Relaxed structures from a DFT study of these cases:
- tetrakis(dimethylamido)hafnium adsorbed on a full inhibitor layer of (tert-butyl)(dimethylamino)dimethylsilane (bound by SiMe2(tBu)(NMe2) → SiC8H20N* + ½ H2; 2.0 per nm²) on bare W(110)
- the reaction Hf(NMe2)4 → C8H23HfN4* + H* (by C-H scission; Hf(NMe2)4 = tetrakis(dimethylamido)hafnium) at a full inhibitor layer of (tert-butyl)(dimethylamino)dimethylsilane (bound by SiMe2(tBu)(NMe2) → SiC8H20N* + ½ H2; 2.0 per nm²) on bare W(110)
- the reaction Hf(NMe2)4 → Hf(NMe2)3* + NMe2* (Hf(NMe2)4 = tetrakis(dimethylamido)hafnium) at a full inhibitor layer of (tert-butyl)(dimethylamino)dimethylsilane (bound by SiMe2(tBu)(NMe2) → SiC8H20N* + ½ H2; 2.0 per nm²) on bare W(110)
- the reaction [C8H20NSi]* + Hf(NMe2)4 → NMe2* + [C8H20NSi]Hf(NMe2)3* (Hf(NMe2)4 = tetrakis(dimethylamido)hafnium) at a full inhibitor layer of (tert-butyl)(dimethylamino)dimethylsilane (bound by SiMe2(tBu)(NMe2) → SiC8H20N* + ½ H2; 2.0 per nm²) on bare W(110)
- tetrakis(dimethylamido)hafnium adsorbed on a full inhibitor layer of (tert-butyl)(dimethylamino)dimethylsilane (bound by SiMe2(tBu)(NMe2) → SiC8H20N* + ½ H2; 2.0 per nm²), less one molecule per cell, on bare W(110)
- the reaction Hf(NMe2)4 → C8H23HfN4* + H* (by C-H scission; Hf(NMe2)4 = tetrakis(dimethylamido)hafnium) at a full inhibitor layer of (tert-butyl)(dimethylamino)dimethylsilane (bound by SiMe2(tBu)(NMe2) → SiC8H20N* + ½ H2; 2.0 per nm²), less one molecule per cell, on bare W(110)

They can include metastable forms and reference structures, such as a clean host or a free molecule. Learned potentials proposed many of the starting structures, and made any amorphous part.

A slab (C24H64HfN6Si2W84), relaxed in r2SCAN+rVV10 with the first 42 atoms held:
181
Lattice="12.9382 0 0 -5.9863 11.47 0 0 0 27.5" pbc="T T F"
W 3.862 0.273 6
W 11.586 0.819 6
W 6.373 1.365 6
W 1.159 1.912 6
W 8.883 2.458 6
W 3.669 3.004 6
W -1.545 3.55 6
W 6.179 4.096 6
W 0.965 4.643 6
W 8.69 5.189 6
W 3.476 5.735 6
W -1.738 6.281 6
W 5.986 6.827 6
W 0.772 7.374 6
W 8.497 7.92 6
W 3.283 8.466 6
W -1.931 9.012 6
W 5.793 9.558 6
W 0.579 10.104 6
W -4.635 10.651 6
W 3.09 11.197 6
W 0 0 8.235
W 7.724 0.546 8.235
W 2.51 1.092 8.235
W 10.235 1.639 8.235
W 5.021 2.185 8.235
W -0.193 2.731 8.235
W 7.531 3.277 8.235
W 2.317 3.823 8.235
W 10.042 4.37 8.235
W 4.828 4.916 8.235
W -0.386 5.462 8.235
W 7.338 6.008 8.235
W 2.124 6.554 8.235
W -3.09 7.101 8.235
W 4.635 7.647 8.235
W -0.579 8.193 8.235
W 7.145 8.739 8.235
W 1.931 9.285 8.235
W -3.283 9.832 8.235
W 4.441 10.378 8.235
W -0.772 10.924 8.235
W 3.857 0.266 10.483
W 11.597 0.826 10.483
W 6.364 1.352 10.471
W 1.152 1.912 10.464
W 8.891 2.471 10.474
W 3.654 2.989 10.475
W -1.546 3.556 10.486
W 6.179 4.095 10.451
W 0.961 4.632 10.467
W 8.689 5.19 10.466
W 3.485 5.75 10.468
W -1.759 6.28 10.468
W 5.985 6.835 10.481
W 0.767 7.37 10.461
W 8.504 7.931 10.475
W 3.292 8.469 10.481
W -1.917 9.02 10.48
W 5.783 9.538 10.492
W 0.587 10.106 10.467
W -4.63 10.659 10.485
W 3.092 11.196 10.47
W 12.896 0.015 12.607
W 7.764 0.554 12.623
W 10.243 1.657 12.631
W 5.021 2.157 12.612
W 7.533 3.273 12.604
W 2.327 3.796 12.589
W 4.835 4.901 12.598
W -0.353 5.463 12.621
W 7.331 6.013 12.579
W 2.124 6.564 12.602
W -3.093 7.124 12.623
W -0.559 8.18 12.616
W 1.957 9.282 12.597
W 2.536 1.061 12.723
W -0.229 2.76 12.721
W 10.015 4.359 12.743
W 7.122 8.715 12.661
W -3.301 9.848 12.664
W 4.428 10.367 12.659
W -0.72 10.923 12.725
W 4.622 7.642 12.83
C 0.005 4.103 14.568
H 4.246 4.804 14.597
H 0.066 5.261 14.555
H 2.293 6.074 14.733
H -3.302 10.209 14.729
C -3.439 11.343 14.681
H 7.461 9.246 14.786
H 5.11 2.574 14.942
H 9.048 6.442 14.899
H 0.991 3.908 15.026
H 5.853 5.501 15.149
N 4.242 6.898 15.084
H 0.169 8.961 15.137
N -0.589 10.931 15.137
H 1.584 -0.001 15.19
H 6.763 1.085 15.19
N 10.056 4.609 15.173
H -2.131 6.594 15.151
H 1.522 10.95 15.164
C 4.772 5.546 15.284
H 2.327 7.791 15.314
H 7.969 4.389 15.36
C 2.811 6.821 15.403
H -1.573 9.07 15.43
H 8.87 2.878 15.505
C -3.024 6.049 15.466
H 7.193 7.629 15.518
C 6.676 0.067 15.575
H 10.824 1.593 15.618
C -0.614 9.544 15.648
H 6.272 11.105 15.63
Si 3.98 0.414 15.746
H 3.568 2.839 15.742
C 4.469 2.222 15.769
C 8.878 3.934 15.772
C 7.407 8.684 15.759
Si -1.328 3.932 15.854
H -4.514 8.711 16.17
H 3.303 9.818 16.216
H 4.507 5.114 16.262
H 0.214 6.514 16.26
C 11.283 2.191 16.41
H 2.622 6.405 16.411
H -3.217 6.237 16.53
H -0.688 1.733 16.628
N 6.394 9.253 16.598
C 6.345 10.688 16.649
H 6.763 0.081 16.667
H 5.025 2.453 16.686
H -0.423 9.512 16.728
H 8.87 4.046 16.866
Hf 5.032 7.847 16.92
H 1.333 4.179 17.129
H -1.225 7.015 17.14
H 1.814 9.426 17.088
H -5.714 11.124 17.137
C -0.35 6.367 17.186
C 2.869 9.702 17.225
H 5.464 11.01 17.205
H 1.784 1.259 17.327
H 10.664 2.129 17.309
C -0.729 4.898 17.432
H -3.966 10.108 17.429
C 3.629 0.093 17.631
H -2.389 9.361 17.681
H 2.901 10.696 17.696
C 0.549 4.168 17.893
C -3.015 10.215 17.945
C 2.625 1.196 18.024
H 0.275 6.729 18.013
N 3.58 8.707 17.999
H 3.093 2.182 18.062
H 0.36 3.127 18.161
N 5.908 6.539 18.191
H 7.859 7.303 18.233
H 5.408 1.168 18.368
H 5.456 4.474 18.422
H -2.651 5.383 18.378
H 7.761 5.534 18.358
H 4.055 5.559 18.439
H -0.428 10.877 18.426
C 4.858 0.239 18.54
C -1.728 4.842 18.595
C 5.105 5.468 18.745
C 7.278 6.479 18.652
H 0.951 4.668 18.783
H 10.945 3.816 18.861
H 2.213 0.988 19.019
H -3.224 10.148 19.021
H 1.967 8.212 19.266
C 3.022 8.524 19.316
H -1.286 5.305 19.487
H 4.536 0.244 19.589
H 7.338 6.548 19.748
H 5.118 5.481 19.845
H 3.58 7.764 19.865
H 3.057 9.456 19.898

A slab (C24H64HfN6Si2W84), relaxed in r2SCAN+rVV10 with the first 42 atoms held:
181
Lattice="12.9382 0 0 -5.9863 11.47 0 0 0 27.5" pbc="T T F"
W 3.862 0.273 6
W 11.586 0.819 6
W 6.373 1.365 6
W 1.159 1.912 6
W 8.883 2.458 6
W 3.669 3.004 6
W -1.545 3.55 6
W 6.179 4.096 6
W 0.965 4.643 6
W 8.69 5.189 6
W 3.476 5.735 6
W -1.738 6.281 6
W 5.986 6.827 6
W 0.772 7.374 6
W 8.497 7.92 6
W 3.283 8.466 6
W -1.931 9.012 6
W 5.793 9.558 6
W 0.579 10.104 6
W -4.635 10.651 6
W 3.09 11.197 6
W 0 0 8.235
W 7.724 0.546 8.235
W 2.51 1.092 8.235
W 10.235 1.639 8.235
W 5.021 2.185 8.235
W -0.193 2.731 8.235
W 7.531 3.277 8.235
W 2.317 3.823 8.235
W 10.042 4.37 8.235
W 4.828 4.916 8.235
W -0.386 5.462 8.235
W 7.338 6.008 8.235
W 2.124 6.554 8.235
W -3.09 7.101 8.235
W 4.635 7.647 8.235
W -0.579 8.193 8.235
W 7.145 8.739 8.235
W 1.931 9.285 8.235
W -3.283 9.832 8.235
W 4.441 10.378 8.235
W -0.772 10.924 8.235
W 3.855 0.267 10.483
W 11.595 0.822 10.487
W 6.364 1.352 10.471
W 1.15 1.916 10.466
W 8.891 2.471 10.474
W 3.656 2.989 10.474
W -1.544 3.558 10.485
W 6.181 4.094 10.455
W 0.964 4.635 10.466
W 8.689 5.19 10.466
W 3.488 5.75 10.466
W -1.76 6.279 10.464
W 5.988 6.836 10.475
W 0.765 7.372 10.458
W 8.504 7.93 10.474
W 3.292 8.469 10.485
W -1.919 9.022 10.479
W 5.784 9.54 10.496
W 0.586 10.105 10.463
W -4.632 10.66 10.489
W 3.089 11.197 10.467
W 12.901 0.003 12.621
W 7.762 0.549 12.622
W 10.251 1.649 12.619
W 5.02 2.156 12.621
W 7.542 3.275 12.599
W 2.327 3.792 12.595
W 4.844 4.892 12.584
W -0.361 5.465 12.614
W 7.335 6.021 12.588
W 2.138 6.565 12.606
W -3.094 7.124 12.61
W -0.565 8.178 12.617
W 1.963 9.279 12.598
W 2.534 1.067 12.719
W -0.218 2.757 12.71
W 7.107 8.723 12.666
W -3.322 9.844 12.675
W 4.444 10.344 12.697
W -0.724 10.912 12.706
W 10.028 4.354 12.756
W 4.637 7.65 12.839
C 0.088 4.143 14.533
H 0.103 5.3 14.538
H 2.355 5.835 14.474
H 4.666 4.767 14.699
H -3.26 10.247 14.721
C -3.422 11.377 14.677
H 5.279 2.545 14.827
N 4.194 6.855 14.934
H 6.895 0.944 14.973
H 1.085 3.961 14.979
H 8.886 6.173 15.117
H 0.092 8.895 15.056
N -0.581 10.896 15.067
H 1.609 0.011 15.208
N 10.105 4.461 15.188
H -2.315 6.523 15.205
C 2.781 6.625 15.197
H 2.201 7.553 15.186
C 4.93 5.661 15.332
H 6.007 5.822 15.288
H 1.515 10.748 15.253
H 8.048 4.03 15.364
H 11.103 1.519 15.502
H 9.094 2.611 15.484
H 7.272 7.697 15.517
H -1.624 9.083 15.483
C 0.721 11.462 15.488
H 3.737 2.888 15.616
C 9.832 5.864 15.575
H -4.644 9.102 15.612
C -0.633 9.519 15.609
Si 4.041 0.444 15.692
C 4.605 2.229 15.651
C 8.998 3.657 15.769
Si -1.217 3.875 15.831
H 2.614 6.098 16.142
H 4.594 11.049 16.053
C 7.606 8.486 16.205
Hf 4.634 8.584 16.212
H 9.036 0.351 16.26
C 11.595 2.084 16.294
H 4.65 5.337 16.342
H -0.33 1.677 16.367
H 0.251 6.505 16.411
H 6.73 0.18 16.567
H 5.182 2.46 16.554
H 9.739 5.975 16.661
N 6.474 9.218 16.707
H -0.349 9.504 16.667
C 3.723 11.092 16.734
H 8.974 3.75 16.865
N 3.134 9.785 16.905
H 8.185 8.006 17.012
H 1.396 4.2 17.145
H 1.798 1.202 17.228
H 11.083 1.914 17.242
H -1.293 6.91 17.154
H -3.605 9.96 17.245
C -0.393 6.307 17.273
C -0.7 4.812 17.448
H -5.62 11.005 17.481
C 3.721 0.181 17.584
H 10.062 0.052 17.683
C 6.753 10.119 17.796
C 2.65 1.239 17.912
H 3.058 2.252 17.874
C 0.605 4.125 17.896
N 4.591 7.327 17.869
H -2.044 9.5 17.914
C -2.82 10.267 17.929
H 2.497 7.048 17.957
H 1.552 8.898 17.974
H 0.456 3.068 18.121
C 2.261 9.726 18.053
H 1.676 10.646 18.147
H 0.127 6.677 18.166
H 6.662 7.312 18.244
H 5.414 1.39 18.325
H 3.44 5.598 18.329
H 5.823 10.466 18.252
H -2.653 5.154 18.407
C 3.414 6.699 18.43
H -0.324 11.112 18.429
C 4.917 0.435 18.509
H 5.869 5.745 18.473
C -1.707 4.644 18.595
C 5.748 6.837 18.589
H 7.336 9.62 18.584
H 11.011 3.592 18.795
H 0.975 4.607 18.809
H 2.264 1.078 18.926
H -3.246 10.276 18.94
H 2.819 9.601 18.995
H -1.29 5.069 19.516
H 3.326 6.907 19.508
H 4.574 0.445 19.551
H 5.653 7.024 19.671

A slab (C16H40N2Si2W84), relaxed in r2SCAN+rVV10 with the first 42 atoms held:
144
Lattice="12.9382 0 0 -5.9863 11.47 0 0 0 27.5" pbc="T T F"
W 3.862 0.273 6
W 11.586 0.819 6
W 6.373 1.365 6
W 1.159 1.912 6
W 8.883 2.458 6
W 3.669 3.004 6
W -1.545 3.55 6
W 6.179 4.096 6
W 0.965 4.643 6
W 8.69 5.189 6
W 3.476 5.735 6
W -1.738 6.281 6
W 5.986 6.827 6
W 0.772 7.374 6
W 8.497 7.92 6
W 3.283 8.466 6
W -1.931 9.012 6
W 5.793 9.558 6
W 0.579 10.104 6
W -4.635 10.651 6
W 3.09 11.197 6
W 0 0 8.235
W 7.724 0.546 8.235
W 2.51 1.092 8.235
W 10.235 1.639 8.235
W 5.021 2.185 8.235
W -0.193 2.731 8.235
W 7.531 3.277 8.235
W 2.317 3.823 8.235
W 10.042 4.37 8.235
W 4.828 4.916 8.235
W -0.386 5.462 8.235
W 7.338 6.008 8.235
W 2.124 6.554 8.235
W -3.09 7.101 8.235
W 4.635 7.647 8.235
W -0.579 8.193 8.235
W 7.145 8.739 8.235
W 1.931 9.285 8.235
W -3.283 9.832 8.235
W 4.441 10.378 8.235
W -0.772 10.924 8.235
W 3.861 0.265 10.484
W 11.596 0.828 10.479
W 6.365 1.352 10.474
W 1.158 1.912 10.467
W 8.891 2.473 10.475
W 3.659 2.995 10.481
W -1.544 3.559 10.482
W 6.18 4.095 10.465
W 0.963 4.635 10.477
W 8.686 5.188 10.47
W 3.476 5.736 10.47
W -1.754 6.275 10.472
W 5.985 6.826 10.472
W 0.767 7.37 10.467
W 8.504 7.924 10.47
W 3.285 8.467 10.471
W -1.915 9.019 10.473
W 5.793 9.556 10.469
W 0.583 10.105 10.47
W -4.631 10.658 10.478
W 3.089 11.198 10.465
W 12.909 0.007 12.619
W 7.75 0.547 12.619
W 10.245 1.655 12.623
W 5.011 2.168 12.623
W 7.507 3.277 12.619
W 2.343 3.816 12.625
W 4.815 4.918 12.64
W -0.337 5.466 12.633
W 7.303 6.025 12.606
W 2.162 6.561 12.637
W -3.109 7.122 12.619
W -0.558 8.171 12.62
W 7.11 8.736 12.637
W 1.97 9.267 12.603
W -3.331 9.83 12.64
W 4.453 10.375 12.639
W 2.539 1.065 12.705
W -0.221 2.754 12.7
W 10.008 4.361 12.738
W 4.636 7.647 12.652
W -0.734 10.928 12.733
C -0.024 4.034 14.563
H -0.077 5.186 14.614
H -3.569 10.11 14.632
C -3.604 11.261 14.581
H 9.184 6.447 15.019
H 0.097 8.825 14.995
H 0.954 3.901 15.054
N 10.042 4.514 15.136
N -0.735 10.769 15.13
H -4.578 11.41 15.073
H -1.982 6.431 15.223
H -1.673 8.862 15.232
H 10.441 1.434 15.311
H 4.876 2.381 15.283
H 7.939 4.474 15.344
H 1.371 10.788 15.317
H 6.605 0.921 15.381
H 8.705 2.879 15.405
C -2.91 5.944 15.524
C -0.733 9.338 15.516
C 8.807 3.918 15.715
C 0.511 11.353 15.695
Si 3.772 0.163 15.777
Si -1.403 3.66 15.775
H 12.002 1.261 16.07
C 11.094 1.869 16.076
C 4.229 1.954 16.059
H 3.325 2.567 16.061
H -3.06 6.066 16.603
H -0.563 9.213 16.591
H 0.605 5.809 16.678
H -4.253 9.532 16.729
H 8.819 3.979 16.811
H 0.511 11.296 16.79
H 10.601 1.74 17.045
H 4.738 2.087 17.019
H 1.082 3.298 17.215
H -0.92 6.534 17.199
H -2.727 8.779 17.203
H 1.321 0.583 17.25
C -0.195 5.75 17.422
C -0.83 4.353 17.486
C -3.432 9.574 17.45
C -2.772 10.96 17.501
C 0.27 3.377 17.942
C 2.139 0.487 17.97
H 2.549 1.482 18.148
H -0.118 2.373 18.123
H 10.232 5.083 18.373
H 0.251 5.989 18.394
H -3.854 9.337 18.434
H -0.91 10.181 18.372
H 4.833 0.44 18.639
C -1.921 4.349 18.565
C -1.664 10.947 18.562
H 10.544 3.37 18.671
H 1.701 0.137 18.913
H 0.709 3.734 18.881
H -1.477 4.601 19.536
H -2.099 10.732 19.546

A slab (C16H40N2Si2W84), relaxed in r2SCAN+rVV10 with the first 42 atoms held:
144
Lattice="12.9382 0 0 -5.9863 11.47 0 0 0 27.5" pbc="T T F"
W 3.862 0.273 6
W 11.586 0.819 6
W 6.373 1.365 6
W 1.159 1.912 6
W 8.883 2.458 6
W 3.669 3.004 6
W -1.545 3.55 6
W 6.179 4.096 6
W 0.965 4.643 6
W 8.69 5.189 6
W 3.476 5.735 6
W -1.738 6.281 6
W 5.986 6.827 6
W 0.772 7.374 6
W 8.497 7.92 6
W 3.283 8.466 6
W -1.931 9.012 6
W 5.793 9.558 6
W 0.579 10.104 6
W -4.635 10.651 6
W 3.09 11.197 6
W 0 0 8.235
W 7.724 0.546 8.235
W 2.51 1.092 8.235
W 10.235 1.639 8.235
W 5.021 2.185 8.235
W -0.193 2.731 8.235
W 7.531 3.277 8.235
W 2.317 3.823 8.235
W 10.042 4.37 8.235
W 4.828 4.916 8.235
W -0.386 5.462 8.235
W 7.338 6.008 8.235
W 2.124 6.554 8.235
W -3.09 7.101 8.235
W 4.635 7.647 8.235
W -0.579 8.193 8.235
W 7.145 8.739 8.235
W 1.931 9.285 8.235
W -3.283 9.832 8.235
W 4.441 10.378 8.235
W -0.772 10.924 8.235
W 3.861 0.265 10.482
W 11.597 0.828 10.48
W 6.365 1.351 10.474
W 1.158 1.913 10.466
W 8.891 2.472 10.475
W 3.659 2.995 10.48
W -1.543 3.559 10.482
W 6.18 4.095 10.465
W 0.963 4.635 10.477
W 8.687 5.189 10.47
W 3.476 5.736 10.469
W -1.753 6.275 10.473
W 5.985 6.826 10.471
W 0.766 7.369 10.468
W 8.503 7.924 10.469
W 3.284 8.467 10.471
W -1.916 9.019 10.473
W 5.793 9.557 10.469
W 0.583 10.105 10.469
W -4.632 10.658 10.478
W 3.089 11.199 10.465
W 12.909 0.008 12.62
W 7.75 0.547 12.619
W 10.243 1.656 12.625
W 5.011 2.168 12.626
W 7.507 3.277 12.619
W 2.347 3.816 12.622
W 4.816 4.917 12.638
W -0.335 5.464 12.638
W 7.303 6.027 12.604
W 2.162 6.558 12.637
W -3.108 7.123 12.62
W -0.559 8.172 12.62
W 7.109 8.735 12.636
W 1.967 9.267 12.603
W -3.334 9.83 12.64
W 4.452 10.375 12.638
W 2.539 1.066 12.703
W -0.221 2.756 12.703
W 10.007 4.365 12.736
W 4.636 7.647 12.651
W -0.735 10.928 12.733
C -0.044 4.033 14.574
H -0.084 5.184 14.624
H -3.561 10.112 14.634
C -3.609 11.262 14.58
H 9.193 6.47 14.997
H 0.065 8.816 14.996
H 0.932 3.889 15.065
N 10.026 4.528 15.131
N -0.742 10.771 15.129
H -4.582 11.403 15.075
H -1.975 6.434 15.229
H -1.702 8.877 15.249
H 10.403 1.447 15.291
H 4.899 2.38 15.265
H 7.923 4.515 15.337
H 1.361 10.76 15.336
H 6.624 0.906 15.365
H 8.669 2.909 15.389
C -2.913 5.958 15.516
C -0.754 9.343 15.521
C 8.784 3.945 15.705
C 0.508 11.346 15.696
Si 3.769 0.178 15.771
Si -1.43 3.664 15.776
C 4.236 1.968 16.036
H 3.34 2.593 16.021
H 11.955 1.26 16.066
C 11.051 1.874 16.064
H -3.08 6.084 16.591
H -0.576 9.221 16.595
H 0.576 5.8 16.704
H -4.239 9.545 16.738
H 8.795 3.998 16.801
H 0.497 11.308 16.792
H 10.545 1.745 17.026
H 4.734 2.105 17.001
H 1.316 0.601 17.237
H 1.039 3.28 17.233
H -0.947 6.527 17.227
H -2.718 8.808 17.255
C -0.226 5.738 17.445
C -0.869 4.344 17.496
C -3.43 9.606 17.471
C -2.772 10.993 17.503
C 2.136 0.524 17.956
C 0.222 3.359 17.955
H 2.541 1.525 18.113
H -0.174 2.357 18.127
H 10.195 5.087 18.373
H 0.219 5.966 18.421
H -0.903 10.238 18.379
H -3.867 9.392 18.453
H 4.822 0.496 18.639
C -1.969 4.341 18.564
C -1.665 10.997 18.565
H 10.482 3.367 18.656
H 1.703 0.191 18.907
H 0.656 3.708 18.9
H -1.532 4.577 19.542
H -2.1 10.782 19.549

A slab (C24H64HfN6Si2W84), relaxed in r2SCAN+rVV10 with the first 42 atoms held:
181
Lattice="12.9382 0 0 -5.9863 11.47 0 0 0 27.5" pbc="T T F"
W 3.862 0.273 6
W 11.586 0.819 6
W 6.373 1.365 6
W 1.159 1.912 6
W 8.883 2.458 6
W 3.669 3.004 6
W -1.545 3.55 6
W 6.179 4.096 6
W 0.965 4.643 6
W 8.69 5.189 6
W 3.476 5.735 6
W -1.738 6.281 6
W 5.986 6.827 6
W 0.772 7.374 6
W 8.497 7.92 6
W 3.283 8.466 6
W -1.931 9.012 6
W 5.793 9.558 6
W 0.579 10.104 6
W -4.635 10.651 6
W 3.09 11.197 6
W 0 0 8.235
W 7.724 0.546 8.235
W 2.51 1.092 8.235
W 10.235 1.639 8.235
W 5.021 2.185 8.235
W -0.193 2.731 8.235
W 7.531 3.277 8.235
W 2.317 3.823 8.235
W 10.042 4.37 8.235
W 4.828 4.916 8.235
W -0.386 5.462 8.235
W 7.338 6.008 8.235
W 2.124 6.554 8.235
W -3.09 7.101 8.235
W 4.635 7.647 8.235
W -0.579 8.193 8.235
W 7.145 8.739 8.235
W 1.931 9.285 8.235
W -3.283 9.832 8.235
W 4.441 10.378 8.235
W -0.772 10.924 8.235
W 6.192 4.093 10.443
W 0.754 7.358 10.445
W 3.854 0.268 10.484
W 11.595 0.837 10.473
W 6.369 1.35 10.471
W 1.159 1.915 10.468
W 8.897 2.476 10.471
W 3.663 2.99 10.488
W -1.542 3.564 10.483
W 0.969 4.632 10.485
W 8.691 5.2 10.473
W 3.472 5.737 10.466
W -1.753 6.276 10.473
W 5.999 6.844 10.495
W 8.499 7.932 10.488
W 3.269 8.451 10.46
W -1.927 9.02 10.476
W 5.787 9.547 10.483
W 0.579 10.103 10.457
W -4.643 10.647 10.508
W 3.092 11.204 10.454
W 1.949 9.277 12.54
W 12.894 0.048 12.599
W 7.751 0.57 12.624
W 10.231 1.671 12.607
W 5.025 2.122 12.63
W 7.542 3.264 12.603
W 2.35 3.813 12.642
W 4.85 4.909 12.614
W -0.326 5.458 12.646
W 7.315 6.061 12.648
W -3.106 7.142 12.627
W -0.541 8.144 12.604
W 4.408 10.396 12.62
W 2.544 1.084 12.739
W -0.211 2.767 12.728
W 10.017 4.389 12.724
W 2.182 6.533 12.7
W 4.579 7.722 12.707
W -3.3 9.845 12.661
W -0.709 10.884 12.691
W 7.08 8.726 12.862
H 6.553 4.662 13.681
C 3.34 5.25 14.39
C -0.082 3.997 14.637
H 4.425 4.916 14.556
N 3.298 6.72 14.562
H -0.11 5.146 14.661
H -3.162 10.211 14.687
C -3.255 11.348 14.678
H 5.491 2.352 14.768
H -5.782 11.274 14.844
H 9.457 6.616 14.894
H 7.033 0.805 15.001
H 0.131 8.74 14.962
N 6.989 9.13 15.041
H 1.647 10.6 15.049
H 0.881 3.822 15.135
N 10.057 4.616 15.137
H 5.543 10.655 15.142
N -0.451 10.765 15.071
H 10.222 1.521 15.198
H 2.833 4.721 15.209
H 1.836 0.022 15.284
H 8.503 3.179 15.341
H -1.744 6.412 15.255
H 7.991 4.874 15.434
H 1.349 6.708 15.403
Hf 5.449 7.641 15.426
C 6.588 10.485 15.389
C 0.882 11.278 15.439
C -2.741 6.041 15.487
H -1.559 8.992 15.452
C 4.811 2.078 15.607
H 3.973 2.771 15.608
C 2.339 7.121 15.622
H 2.261 8.205 15.641
H -3.908 8.877 15.646
C -0.545 9.376 15.562
Si 4.205 0.331 15.699
C 8.771 4.168 15.722
H 3.748 10.348 15.66
Si -1.499 3.649 15.796
H 5.675 4.345 15.759
H 7.989 7.508 15.917
C 8.016 8.601 15.94
C 10.827 1.903 16.031
H 11.68 1.234 16.137
H 5.429 2.284 16.485
H -2.975 6.222 16.545
H 6.729 10.688 16.462
H 1.008 11.359 16.526
H 2.671 6.762 16.602
H -0.229 9.3 16.612
N 6.051 6.152 16.74
C 3.768 10.016 16.702
H 8.828 4.137 16.817
C 5.765 4.74 16.766
H 10.222 1.825 16.94
N 4.452 8.75 16.865
H 0.629 5.537 16.987
H 7.837 8.936 16.965
H 2.721 9.921 17.029
H 0.858 3.052 17.345
H 6.572 4.173 17.252
H 4.839 4.509 17.318
H 4.219 10.814 17.311
H 2.059 1.251 17.383
H -0.868 6.395 17.362
C 3.912 0.109 17.603
C -0.987 4.204 17.585
C -0.244 5.544 17.64
H -3.786 10.257 17.56
H -2.26 9.382 17.702
H 3.436 2.244 17.881
C 2.969 1.262 17.989
C 0.019 3.132 18.041
H 7.79 6.146 17.957
C 6.751 6.514 17.964
C -2.792 10.288 17.999
H -0.434 2.144 18.14
H 6.777 7.592 18.123
H 5.772 1.121 18.217
C 4.134 8.257 18.195
H 4.484 7.239 18.345
H -0.145 10.827 18.325
C 5.189 0.226 18.445
H 10.11 5.062 18.414
H 3.044 8.259 18.355
H 10.229 3.311 18.62
C -2.134 4.24 18.602
H 0.115 5.722 18.661
H 6.261 6.074 18.844
H 2.661 1.158 19.037
H 0.435 3.405 19.019
H 4.566 8.897 18.981
H -2.916 10.255 19.089
H 4.918 0.279 19.507
H -1.726 4.389 19.609
